Task: estimate the r2SCAN meta-GGA result for one impact of a neutral 25 eV C atom on reconstructed β-Si<sub>3</sub>N<sub>4</sub>(0001) without any termination (incident along the normal, on a line that passes 1.78 Å from N 0.8 Å below the top and 0.46 Å from Si 1.9 Å below the top, slab at 0 K) (remark: not checked against measurements; one trajectory, not a mean).
Answer: lasting energy change (of the relaxed slab holding the C and whatever left it, at rest, over the untouched slab and the free projectile) -5.96 eV

Task: estimate the r2SCAN meta-GGA result for one impact of a neutral 50 eV Ar atom on (111) face of silicon with one chlorine atom bonded to each outermost atom (incident along the normal, aimed at a point 0.1 Å from the highest Si atom, on a line that passes 0.10 Å from Cl 2.1 Å above the top and 0.10 Å from Si at the top, slab at 0 K) (remark: not checked against measurements; the slab is thin for this impact; one trajectory, not a mean).
Answer: lasting energy change (of the relaxed slab and whatever left it, at rest, over the untouched slab and the free projectile) 7.26 eV

Task: estimate the PBEsol on r2SCAN geometries result for one impact of a neutral 50 eV Ar atom on adsorbate-free Cu(111) (incident at 30° from the normal, on a line that passes 0.53 Å from Cu at the top and 1.92 Å from Cu at the top, slab at 0 K) (remark: not checked against measurements; one trajectory, not a mean).
Answer: lasting energy change (of the relaxed slab and whatever left it, at rest, over the untouched slab and the free projectile) 1.95 eV

Q: What does r2SCAN+rVV10 on r2SCAN geometries give for one impact of a neutral 5 eV Cl atom on adsorbate-free Mo(110) (incident along the normal, on a line that passes 0.87 Å from Mo at the top and 0.84 Å from Mo 2.1 Å below the top, slab at 0 K) (remark: not checked against measurements; one trajectory, not a mean)?
A: The lasting energy change (of the relaxed slab holding the Cl and whatever left it, at rest, over the untouched slab and the free projectile) is -4.51 eV.